Computed values

fcc Al Σ9 (5 5 11)/(1 1 13) [1-10] asymmetric tilt GB; r²SCAN (remark: may depend on the cell's size); largest interstitial site radius, taken to the nearest atomic centre rather than the atom's surface 2.20 angstrom
polar α-In₂Se₃-type monolayer Ga₂S₃ covered with a monolayer of HfS₂, 1×1 on 1×1 cells, the polar layer strained to fit, the polar layer's dipole away from HfS2, which lies on its sixfold side; rev-vdW-DF2 (remark: not checked against measurements); top of the HfS₂ valence band referred to the vacuum level under the polar layer -5.150 eV; ΔEC (HfS₂ − polar layer) -0.163 eV; energy of the HfS₂ conduction band bottom minus the vacuum energy under the polar layer -4.023 eV
am-Al₂O₃ with a surface F concentration of 7.2 at./nm², C atom (bonded to 3 H and N; one of 2 alike) of intact adsorbed SiMe3(NMe2), coverage 0.90 per nm²; PBEsol ΔSCF on r2SCAN+rVV10 geometries (remark: not checked against measurements; one small patch, and a learned potential made the glass; the surface is metastable, as it has a lower form; a bond of the surface opens); ΔBE(C 1s) vs. C bonded to 3 H and 1 N in Me3SiNMe2(g) 0.86 eV
A-type lanthanum oxide, interstitial H atom, charge 0, spin 1/2, about D3d symmetry, nucleus: La with 7 O at 2.35 to 2.75 Å, 4.81 Å from the atom with the most spin, mean of 6 alike; r2SCAN on HSE06 geometries (remark: this charge is never the stable one); local spin population from Voronoi analysis 0.004 electrons
tetragonal copper dialuminide (space group I4/mcm), (100) surface, outer planes as cut: Al2/Cu2/Al2/Al2 at depths of 0.0/1.0/1.9/3.0 Å, axes: 6.0 × 6.0 × 4.9 Å; r2SCAN+rVV10//rev-vdW-DF2 (remark: not checked against measurements); work function Φ 4.54 eV
bare monoclinic-phase HfO₂ (-111) substrate, Cl atom (bonded to Hf, and to Hf of the surface; one of 2 alike) of intact adsorbed HfCl4, coverage 0.76 per nm²; r2SCAN+rVV10 (remark: partly dissociated, with a bond stretched by over 18%); length of the Cl–Hf bond 2.54 angstrom; interatomic distance of the Cl-Hf bond (adsorbate to substrate) 2.77 angstrom; height relative to the topmost heavy atom of the surface before adsorption 1.6 angstrom
the sublimation 1/2 Ir2(C3H3N2)2(CO)4(s) → IrC5H3N2O2(g) (C3H3N2 has SMILES c1cn[n-]c1), molecular crystal, space group Pnma, 4 formula units per primitive cell, hypothetical packing copied from the Rh analogue; r2SCAN-D4//rev-vdW-DF2 (remark: the same calculation in rev-vdW-DF2 missed its lab check on differences between like compounds); sublimation energy excluding zero-point and thermal contributions 197.7 kJ/mol; approximate solid-to-gas enthalpy change at 298 K (static energy change − 2RT) 192.8 kJ/mol
C₂H₅* dissociation into CH₃* and CH₂* on Pt(111); rev-vdW-DF2 (remark: this method missed its lab check); intrinsic activation energy of the surface step, from the adsorbed reactant 1.62 eV
reaction TiBr₄(g) + 7/6 Al(CH₃)₃(g) → TiAl(s) + 1/6 AlBr₃(g) + 7/2 CH₃Br(g); RPBE//rev-vdW-DF2 (remark: this method missed its lab check, putting depositions too far uphill); ZPE-uncorrected reaction energy (electronic energies only) 3.95 eV; reaction free energy at 200 °C with each gas at 1 bar 3.39 eV; reaction free energy at 300 °C with each gas at 1 bar 3.26 eV; reaction free energy at 400 °C with each gas at 1 bar 3.15 eV
methylated amorphous SiO2 (a model of SiOCH), with 2.8 Si-CH3 and 1.4 OH per nm², reaction Mo(C6H6)2 → Mo(C6H6)* + C6H6, 1.45 nm² cell, gas at 10 Pa; transition-state theory on r2SCAN+rVV10 (remark: this method missed its lab check on sticking probabilities; a lower path may exist; a structure isn't fully relaxed; an upper limit; from a constrained structure, not a true saddle; one patch of a glass that a learned potential made; the slab may have a lower form; with estimated vibrations); log10 of the net rate per site in s⁻¹ at 150 °C, ignoring competing reactions -22.4; log10 of the net rate per site in s⁻¹ at 250 °C, ignoring competing reactions -17.6; log10 of the net rate per site in s⁻¹ at 350 °C, ignoring competing reactions -14.3; log10 of the net rate per site in s⁻¹ at 450 °C, ignoring competing reactions -11.9
initially bare bixbyite Y2O3(111), after adsorbing 6.2 HF per nm², 1.94 nm² cell; r2SCAN+rVV10 (remark: a rebuilt layer, which a real surface needn't reach); mean QTAIM (Bader) atomic charge of added H bonded to 1 O 0.58 e; d(H-O), mean for added H bonded to 1 O 0.965 angstrom
gas-phase dissociative ionization e⁻ + InMe(NiPr2) → In(NiPr2) + CH3⁺ + 2 e⁻; B2GP-PLYP-D3(BJ)//ωB97X-D3(BJ) (remark: not checked against measurements); minimum energy thermochemically required for the reaction at 0 K 10.38 eV
adsorbed PF₃ on Ir(111); detailed balance with unit sticking on RPBE//rev-vdW-DF2 (remark: the same calculation in rev-vdW-DF2 missed its lab check on binding energies); log10 of the desorption rate constant in s⁻¹ at 200 °C 3.6; log10 of the desorption rate constant in s⁻¹ at 300 °C 5.8; log10 of the desorption rate constant in s⁻¹ at 400 °C 7.4
a free-standing (100) film of 8 cation layers cut from polar orthorhombic (Pca21) Hf0.5Zr0.5O2, polar axis c, Hf and Zr in alternate planes, bare; r2SCAN+rVV10 (remark: not checked against measurements); d_1,2 (cation layers numbered from the P+ surface) 2.653 angstrom; d_2,3 (cation layers numbered from the P+ surface) 2.643 angstrom; d_3,4 (cation layers numbered from the P+ surface) 2.633 angstrom; d_4,5 (cation layers numbered from the P+ surface) 2.629 angstrom; d_5,6 (cation layers numbered from the P+ surface) 2.632 angstrom; d_6,7 (cation layers numbered from the P+ surface) 2.644 angstrom
Si(100)-(2×1), with one H on each dimer atom, band of the umbrella of CH3 bonded to N (one mode per cell) at the reacting site after the step Si-H* + Hf(NEtMe)4 → Si-NEtMe* + HfH(NEtMe)3, 1.2 nm² cell; rev-vdW-DF2 (remark: not checked against measurements; the product may have lower forms); IIR per cell (E ⊥ surface) 0.6 km/mol
HfF₄ surface with (100) orientation, reaction HfH3* + F* + SiH4(g) → HfH4* + SiH3F(g) at a top Hf atom (originally bonded to 6 F), 1.52 nm² cell; HSE06-D3(BJ)//r2SCAN+rVV10 (remark: not checked against measurements); reaction energy for uptake of the ligand 0.90 eV